Calculated properties

Task: estimate the r2SCAN+rVV10 result for the polar Pca2₁ phase of Hf0.75Zr0.25O2 with 3.12 cat.% Ge (stress-free, one quasi-random Hf23Zr8GeO64 cell, single domain, axis 1 the long one and 3 along the polarization as counted from fluorite) (remark: not checked against measurements).
Answer: piezoelectric constant e33 -1.56 C/m², piezoelectric constant e31 -1.96 C/m², piezoelectric constant e32 -1.63 C/m², piezoelectric constant e15 -0.33 C/m² and piezoelectric constant e24 0.69 C/m²

Task: estimate the LDA result for Ba,Nb-codoped polar orthorhombic Hf0.5Zr0.5O2 (Pca2₁) with 6.25% Ba and 12.5% Nb on the cation sites (stress-free, one quasi-random Hf13Zr13Nb4Ba2O64 cell, single domain, axis 1 the long one and 3 along the polarization as counted from fluorite) (remark: not checked against measurements).
Answer: piezoelectric constant e33 -1.51 C/m², piezoelectric constant e31 -1.69 C/m², piezoelectric constant e32 -2.01 C/m², piezoelectric constant e15 -0.22 C/m² and piezoelectric constant e24 0.69 C/m²

Task: estimate the PBEsol result for Sr,W-codoped polar orthorhombic Hf0.5Zr0.5O2 (Pca2₁) with 3.12% Sr and 3.12% W on the cation sites (stress-free, one quasi-random Hf15Zr15SrWO64 cell, single domain, axis 1 the long one and 3 along the polarization as counted from fluorite) (remark: not checked against measurements).
Answer: piezoelectric constant e33 -1.56 C/m², piezoelectric constant e31 -2.05 C/m², piezoelectric constant e32 -1.65 C/m², piezoelectric constant e15 -0.29 C/m² and piezoelectric constant e24 0.73 C/m²

Q: What does PBEsol give for wurtzite GaN with P on 8.33% of the anion sites (stress-free, Ga48P4N44 cell, single domain) (remark: not checked against measurements)?
A: The piezoelectric constant e33 is 0.69 C/m², the piezoelectric constant e31 is -0.35 C/m², the piezoelectric constant e15 is -0.24 C/m² and the piezoelectric constant e31,f of a clamped film is -0.52 C/m².

Q: What does LDA give for sodium- and yttrium-codoped wurtzite ZnO, with 16.7% and 16.7% of cation sites occupied, respectively (stress-free, one quasi-random Zn32Na8Y8O48 cell, single domain) (remark: not checked against measurements; functionals disagree widely)?
A: The piezoelectric constant e33 is 1.61 C/m².

Q: What does r2SCAN give for Y,P-codoped polar orthorhombic Hf0.5Zr0.5O2 (Pca2₁) with 6.25% Y and 6.25% P on the cation sites (stress-free, one quasi-random Hf14Zr14Y2P2O64 cell, single domain, axis 1 the long one and 3 along the polarization as counted from fluorite) (remark: not checked against measurements; functionals disagree widely)?
A: The piezoelectric constant e33 is -0.71 C/m².

Q: What does r2SCAN+rVV10 give for Al,P-codoped polar orthorhombic Hf0.5Zr0.5O2 (Pca2₁) with 6.25% Al and 6.25% P on the cation sites (stress-free, one quasi-random Hf14Zr14Al2P2O64 cell, single domain, axis 1 the long one and 3 along the polarization as counted from fluorite) (remark: not checked against measurements; functionals disagree widely)?
A: The piezoelectric constant e33 is -0.80 C/m².

Q: What does PBEsol give for wurtzite GaN with Li on 4.17% of the cation sites and Ta on 4.17% of the cation sites (stress-free, one quasi-random Ga44Li2Ta2N48 cell, single domain) (remark: not checked against measurements)?
A: The piezoelectric constant e33 is 0.84 C/m², the piezoelectric constant e31 is -0.41 C/m², the piezoelectric constant e15 is -0.27 C/m² and the piezoelectric constant e31,f of a clamped film is -0.64 C/m².

Q: What does PBEsol give for wurtzite GaN with P on 2.08% of the anion sites (stress-free, Ga48PN47 cell, single domain) (remark: not checked against measurements)?
A: The piezoelectric constant e33 is 0.71 C/m², the piezoelectric constant e31 is -0.41 C/m², the piezoelectric constant e15 is -0.28 C/m² and the piezoelectric constant e31,f of a clamped film is -0.58 C/m².

Q: What does PBEsol give for calcium- and titanium-codoped wurtzite GaN, with 8.33% and 8.33% of cation sites occupied, respectively ((0001) film at 0% biaxial strain, one quasi-random Ga40Ca4Ti4N48 cell, single domain) (remark: not checked against measurements)?
A: The piezoelectric constant e33 is 1.15 C/m², the piezoelectric constant e31 is -0.33 C/m², the piezoelectric constant e15 is -0.28 C/m² and the piezoelectric constant e31,f of a clamped film is -0.74 C/m².

Q: What does LDA give for wurtzite Zn0.67Mg0.33O with In on 4.17% of the cation sites and compensating vacancies on 2.08% of the cation sites (stress-free, one quasi-random Zn29Mg16In2O48 cell, single domain) (remark: not checked against measurements; functionals disagree widely)?
A: The piezoelectric constant e33 is 1.79 C/m².

Q: What does LDA give for polar orthorhombic (Pca21) HfO2 with Al on 9.38% of the cation sites and V on 9.38% of the cation sites (stress-free, one quasi-random Hf26Al3V3O64 cell, single domain, axis 1 the long one and 3 along the polarization as counted from fluorite) (remark: not checked against measurements; functionals disagree widely)?
A: The piezoelectric constant e33 is -1.50 C/m².

Q: What does PBEsol give for polar orthorhombic (Pca21) ZrO2 with Ba on 6.25% of the cation sites and Nb on 12.5% of the cation sites (stress-free, one quasi-random Zr26Nb4Ba2O64 cell, single domain, axis 1 the long one and 3 along the polarization as counted from fluorite) (remark: not checked against measurements)?
A: The piezoelectric constant e33 is -1.63 C/m², the piezoelectric constant e31 is -2.35 C/m², the piezoelectric constant e32 is -2.46 C/m², the piezoelectric constant e15 is -0.34 C/m² and the piezoelectric constant e24 is 0.69 C/m².

Q: What does LDA give for Ca,Ta-codoped polar orthorhombic Hf0.5Zr0.5O2 (Pca2₁) with 3.12% Ca and 6.25% Ta on the cation sites (stress-free, one quasi-random Zr15Hf14Ta2CaO64 cell, single domain, axis 1 the long one and 3 along the polarization as counted from fluorite) (remark: not checked against measurements)?
A: The piezoelectric constant e33 is -1.57 C/m², the piezoelectric constant e31 is -1.26 C/m², the piezoelectric constant e32 is -1.50 C/m², the piezoelectric constant e15 is -0.15 C/m² and the piezoelectric constant e24 is 0.77 C/m².

Q: What does HSE06 give for wurtzite ZnS alloyed with Mg at 33.3% of the cation sites (stress-free, one quasi-random Zn32Mg16S48 cell, single domain) (remark: not checked against measurements)?
A: The piezoelectric constant e33 is 0.32 C/m², the piezoelectric constant e31 is -0.18 C/m², the piezoelectric constant e15 is -0.14 C/m² and the piezoelectric constant e31,f of a clamped film is -0.29 C/m².

Q: What does r2SCAN give for strontium- and silicon-codoped wurtzite GaN, with 25% and 25% of cation sites occupied, respectively (stress-free, one quasi-random Ga24Sr12Si12N48 cell, single domain) (remark: not checked against measurements; functionals disagree widely)?
A: The piezoelectric constant e33 is -0.50 C/m².

Task: estimate the LDA result for Sc,H-codoped polar orthorhombic HfO2 (Pca2₁) with Sc on 6.25% of cation sites and H on 3.12% of anion sites (stress-free, one quasi-random Hf30Sc2O62H2 cell, single domain, axis 1 the long one and 3 along the polarization as counted from fluorite) (remark: not checked against measurements).
Answer: piezoelectric constant e33 -1.34 C/m², piezoelectric constant e31 -1.18 C/m², piezoelectric constant e32 -1.32 C/m², piezoelectric constant e15 -0.16 C/m² and piezoelectric constant e24 0.62 C/m²

Q: What does r2SCAN give for Ba,W-codoped polar orthorhombic HfO2 (Pca2₁) with 6.25% Ba and 6.25% W on the cation sites (stress-free, one quasi-random Hf28Ba2W2O64 cell, single domain, axis 1 the long one and 3 along the polarization as counted from fluorite) (remark: not checked against measurements)?
A: The piezoelectric constant e33 is -2.05 C/m², the piezoelectric constant e31 is -3.60 C/m², the piezoelectric constant e32 is -1.89 C/m², the piezoelectric constant e15 is -0.56 C/m² and the piezoelectric constant e24 is 0.52 C/m².

Task: estimate the PBEsol result for Lu-doped polar orthorhombic HfO2 (Pca2₁) with Lu on 6.25% of cation sites and charge-compensating vacancies on 1.56% of O sites ((001) film at +2% biaxial strain, one quasi-random Hf30Lu2O63 cell, single domain, axis 1 the long one and 3 along the polarization as counted from fluorite) (remark: not checked against measurements).
Answer: piezoelectric constant e33 -1.83 C/m², piezoelectric constant e31 -2.60 C/m², piezoelectric constant e32 -1.63 C/m², piezoelectric constant e15 -0.52 C/m² and piezoelectric constant e24 0.45 C/m²

Task: estimate the r2SCAN result for Zn,W-codoped polar orthorhombic Hf0.5Zr0.5O2 (Pca2₁) with 3.12% Zn and 3.12% W on the cation sites (stress-free, one quasi-random Hf15Zr15ZnWO64 cell, single domain, axis 1 the long one and 3 along the polarization as counted from fluorite) (remark: not checked against measurements).
Answer: piezoelectric constant e33 -1.58 C/m², piezoelectric constant e31 -2.60 C/m², piezoelectric constant e32 -1.85 C/m², piezoelectric constant e15 -0.40 C/m² and piezoelectric constant e24 0.62 C/m²

Task: estimate the LDA result for polar orthorhombic (space group No. 29) ZrO2 with Sr on 3.12% of cation sites, compensating V_O on 1.56% and uncompensated V_O on 3.12% of O sites (stress-free, one quasi-random Zr31SrO61 cell, single domain, axis 1 the long one and 3 along the polarization as counted from fluorite) (remark: not checked against measurements).
Answer: piezoelectric constant e33 -2.13 C/m², piezoelectric constant e31 -0.55 C/m², piezoelectric constant e32 -1.60 C/m², piezoelectric constant e15 -0.03 C/m² and piezoelectric constant e24 0.74 C/m²

Q: What does PBEsol give for polar orthorhombic (Pca21) ZrO2 with Mg on 3.12% of the cation sites, compensating vacancies on 1.56% of the O sites and uncompensated vacancies on 3.12% of the O sites (stress-free, one quasi-random Zr31MgO61 cell, single domain, axis 1 the long one and 3 along the polarization as counted from fluorite) (remark: not checked against measurements; functionals disagree widely)?
A: The piezoelectric constant e33 is -1.43 C/m².